Compound	Symmetry	System	Functional	Remark	Result
In2CdF4	I4/mmm, tetragonal	+3.6% equibiaxial strain in (001), other strain components zero	GLLB-SC	-	theoretical minimum direct band gap 2.228 eV
Ca3Zn2Ga	P4/mmm, tetragonal	+0.5% isotropic strain within the (100) plane	PET-OMAD-S (machine-learned potential)	without LO-TO splitting	ω_max(Γ) 177 1/cm